HSE06 gives PbIr2Ge (space group #187) a computed band gap of 0.0 eV.

HSE06 gives Y2C3N6 (space group #12) a computed band gap of 3.6 eV.